DFT results

Compound; System; Functional; Remark; Result
a free-standing (110) film of 6 cation layers cut from rutile (P42/mnm) TiO2; 2×1 cell, bare, doped with 2 Al for Ti and 1 O vacancy per 38 Å² cell, dopants in the middle layers; r2SCAN+rVV10; "not checked against measurements; the k-mesh can miss a band edge"; "ionization energy of the surface with the higher vacuum level 7.69 eV; ionization energy of the surface with the lower vacuum level 7.35 eV; electron affinity (EA) at the higher-vacuum-level face 5.72 eV; electron affinity of the surface with the lower vacuum level 5.37 eV; calculated E_g (counting any surface states) 1.98 eV"
t-HfO₂ (110) slab in vacuum (P42/nmc, 6 cation layers); hkl in the 3.6 × 3.6 × 5.2 Å cell setting, 2 NH₃/26 Å² adsorbed on each face; one-shot HSE06 on r2SCAN+rVV10 orbitals and geometries; "this method missed its lab check; it may have no barrier to the lower form; sensitive to the arrangement of H; only metastable; the k-mesh can miss a band edge"; average bulk-referenced IP of the two surfaces 6.25 eV
free-standing (110)-cut membrane of rutile-structured TiO₂ (P42/mnm) comprising 6 cationic layers; 2 In_Ti and 1 V_O in a bare 2×1 cell of 38 Å², dopants in the first subsurface cation layer; r2SCAN+rVV10; "not checked against measurements; the k-mesh can miss a band edge"; "ionisation energy I for the face near the dopant sites 7.24 eV; ionization energy I of the face farther from the dopants 7.58 eV; electron affinity of the surface near the dopants 4.93 eV; electron affinity of the far surface 5.28 eV; calculated E_g (counting any surface states) 2.30 eV"
substrate-free film of 6 cation layers cut parallel to (001) from crystalline SnO₂ of the α-PbO₂ structure type (Pbcn); Miller indices referred to a 4.7 × 5.7 × 5.2 Å cell, 2×1 surface cell, 3 HF adsorbed per 54 Å² cell on each surface; one-shot HSE06 on r2SCAN+rVV10 orbitals and geometries; "not checked against measurements; sensitive to the arrangement of H; the k-mesh can miss a band edge"; "ionization energy averaged over both surfaces 9.18 eV; electron affinity E_vac − E_C (avg. of both sides) 6.38 eV; calculated E_g (counting any surface states) 2.80 eV"
freestanding (110)-oriented film of rocksalt AlN (Fm-3m, 10 cation layers thick); 2 by 2 cell, each surface having taken up 5 H₂O for every 46 Å²; one-shot HSE06 on r2SCAN+rVV10 orbitals and geometries; "this method missed its lab check; some molecules are loosely bound and turn easily; sensitive to the arrangement of H; the k-mesh can miss a band edge"; average bulk-referenced IP of the two surfaces 3.49 eV
free-standing (011) slab of antipolar orthorhombic (Pbca) Hf₀.₅Zr₀.₅O₂ with 3 cation layers; indices in the a, b, c = 10.0, 5.2, 5.1 Å setting, Hf/Zr alternating plane by plane, adsorbate-free; HSE06 on r2SCAN+rVV10 geometries; "not checked against measurements; the film left that phase as it relaxed, and what it became depends on the search; the k-mesh can miss a band edge"; "ionization energy averaged over both surfaces 7.82 eV; electron affinity E_vac − E_C (avg. of both sides) 2.55 eV"
free-standing (001) slab of antipolar orthorhombic (Pbca) ZrO₂ with 6 cation layers; indexed using lattice constants 10.1 × 5.3 × 5.1 Å, uncoated, 1 V_O and 2 Zr-site Y per lateral cell of 53 Å², dopants confined to the outermost cation plane; one-shot HSE06 on r2SCAN+rVV10 orbitals and geometries; "not checked against measurements; includes a lasting rearrangement of the host; the k-mesh can miss a band edge"; "ionisation energy I for the face near the dopant sites 7.57 eV; ionization energy I of the face farther from the dopants 7.60 eV; electron affinity of the surface near the dopants 2.64 eV; electron affinity of the far surface 2.66 eV; calculated E_g (counting any surface states) 4.93 eV"
a free-standing (001) film of 6 cation layers cut from polar orthorhombic (Pca21) ZrO2; polar axis c, 1×2 cell, with 2 × (OH⁻ added on the positive face and H⁺ added on the negative face), doped with 1 Sn for Zr per 53 Å² cell, dopants in the outermost cation layer at the polarization's negative face; one-shot HSE06 on r2SCAN+rVV10 orbitals and geometries; "not checked against measurements; sensitive to the arrangement of H; the k-mesh can miss a band edge"; "IE (positive polar face) 7.56 eV; ionization energy of the negative polar surface 6.65 eV; depth of the conduction band minimum below the vacuum level of the positive polar face 2.95 eV; electron affinity of the negative polar surface 2.04 eV; calculated E_g (counting any surface states) 4.62 eV"
slab model of the monoclinic ZrO₂ (001) surface (P21/c, free-standing, 6 cation layers); 2×1 supercell, non-passivated, 1 La_Zr and 1 F_O in each 54 Å² cell, dopants placed in the interior (middle) layers; r2SCAN+rVV10; "not checked against measurements; the k-mesh can miss a band edge"; "ionization energy averaged over both surfaces 8.12 eV; electron affinity E_vac − E_C (avg. of both sides) 3.84 eV; calculated E_g (counting any surface states) 4.28 eV"
unsupported 6-cation-layer (010) slab cleaved from ferroelectric o-Hf₀.₅Zr₀.₅O₂ (Pca21); polar axis c, Hf and Zr in alternate planes, 2×1 cell, bare, doped with 2 La for Hf and 1 O vacancy per 53 Å² cell, dopants in the second cation layer; one-shot HSE06 on r2SCAN+rVV10 orbitals and geometries; "not checked against measurements; includes a move of the O vacancy to the surface; the k-mesh can miss a band edge"; "ionisation energy I for the face near the dopant sites 8.15 eV; ionization energy I of the face farther from the dopants 8.87 eV; electron affinity of the surface near the dopants 2.87 eV; electron affinity of the far surface 3.59 eV; calculated E_g (counting any surface states) 5.28 eV"
freestanding (0001)-oriented film of wurtzite GaN (P63mc, 7 cation layers thick); 2×2 cell, 3 pairs of OH⁻ (+ face) and H⁺ (− face), 1 Ga → Sc per 35 Å² cell, dopants mid-film in the middle layers; r2SCAN+rVV10; "not checked against measurements; sensitive to the arrangement of H; the k-mesh can miss a band edge"; "IE (positive polar face) 5.14 eV; ionization energy of the negative polar surface 4.20 eV; depth of the conduction band minimum below the vacuum level of the positive polar face 2.89 eV; electron affinity of the negative polar surface 1.95 eV; calculated E_g (counting any surface states) 2.25 eV"
substrate-free cubic CeO₂ film (Fm-3m fluorite phase, (110) orientation, 8 cation layers); under +2% biaxial strain, clean surfaces; r2SCAN+rVV10; "not checked against measurements; the k-mesh can miss a band edge"; "ionization energy averaged over both surfaces 5.17 eV; electron affinity E_vac − E_C (avg. of both sides) 3.42 eV; calculated E_g (counting any surface states) 1.75 eV"
free-standing (110)-cut membrane of rutile-structured TiO₂ (P42/mnm) comprising 6 cationic layers; 1 Ba_Ti and 1 V_O in a bare 2×1 cell of 38 Å², dopants in the first subsurface cation layer; r2SCAN+rVV10; "not checked against measurements; the k-mesh can miss a band edge"; "ionisation energy I for the face near the dopant sites 7.95 eV; ionization energy I of the face farther from the dopants 7.64 eV; electron affinity of the surface near the dopants 5.63 eV; electron affinity of the far surface 5.32 eV; calculated E_g (counting any surface states) 2.32 eV"
a free-standing (101) film of 6 cation layers cut from tetragonal (P42/nmc) ZrO2; indexed on a 3.6 × 3.6 × 5.2 Å cell, with 2 H2O taken up on each face per 45 Å² cell; one-shot HSE06 on r2SCAN+rVV10 orbitals and geometries; "not checked against measurements; sensitive to the arrangement of H; the k-mesh can miss a band edge"; "ionization energy averaged over both surfaces 7.69 eV; electron affinity E_vac − E_C (avg. of both sides) 1.78 eV; calculated E_g (counting any surface states) 5.90 eV"
free-standing (110)-cut membrane of rutile-structured SnO₂ (P42/mnm) comprising 6 cationic layers; bare 2×1 supercell of 43 Å² with 1 Ge substituting for Sn, dopants in cation layer 2 from the surface; one-shot HSE06 on r2SCAN+rVV10 orbitals and geometries; "not checked against measurements; the k-mesh can miss a band edge"; "ionisation energy I for the face near the dopant sites 8.72 eV; ionization energy I of the face farther from the dopants 8.63 eV; electron affinity of the surface near the dopants 6.39 eV; electron affinity of the far surface 6.30 eV; calculated E_g (counting any surface states) 2.33 eV"
6-cation-layer (01-11) free-standing slab of La₂O₃ in the hexagonal P-3m1 phase; Miller indices referred to a 3.9 × 3.9 × 6.1 Å cell, 2×1 surface cell, 3 NH₃ adsorbed per 55 Å² cell on each surface; one-shot HSE06 on r2SCAN+rVV10 orbitals and geometries; "not checked against measurements; some molecules are loosely bound and turn easily; sensitive to the arrangement of H; the k-mesh can miss a band edge"; "ionization energy averaged over both surfaces 4.90 eV; electron affinity E_vac − E_C (avg. of both sides) 0.69 eV; calculated E_g (counting any surface states) 4.21 eV"